1. BiF5 [I4/m], Te on Bi's site: the study of a defect in HSE06 (with r2SCAN+rVV10's lattice and size correction) depth of the deepest CTL from the closest band edge (HSE06 hybrid functional) 0.70 eV, impurity donor depth below the bottom of the conduction band with the HSE06 hybrid functional 0.70 eV
2. F48MgSn8Sr7 [Fm-3m, No. 225]: r2SCAN0 theoretical bandgap energy 9.39 eV
3. Ba3NTl [C2/m, No. 12]: DFT (r2SCAN) shear modulus μ 6 GPa, Young's modulus of elasticity 17 GPa
4. Ba4Cl4STe [Pmn21, No. 31], without spin polarization: DFT (r2SCAN) formation enthalpy -2.58 eV atom⁻¹
5. Br2OY2 [C2/m, No. 12]: vdW-DF3-opt2 theoretical bandgap energy 0.00 eV
6. AgS4Y6 [Cmcm, No. 63]: DFT (r2SCAN) bulk elastic modulus 84 GPa
7. O3-CrKS2: r2SCAN+rVV10 ρ 3.20 g/cc, E_compound − E_competing phases -67 meV atom⁻¹, cohesive energy 3.99 eV atom⁻¹
8. BGe3Hf5 [P63/mcm, No. 193]: DFT (r2SCAN) formation enthalpy -0.80 eV atom⁻¹
9. ZrTiPd [Amm2], (213) surface: DFT (r2SCAN) surface formation energy 1.81 J m-2
10. CuMgSn [F-43m, No. 216], (100) surface: DFT (r2SCAN) work function 4.06 eV
11. palmierite-type O8P2Sr3: G0W0 from r2SCAN theoretical Eg (G0W0) 8.78 eV
12. Al8In3MoSb12 [P1, No. 1]: r2SCANh (remark: the magnetic order is undecided) largest atomic magnetic moment 2.16 μB, net magnetization 0.00 T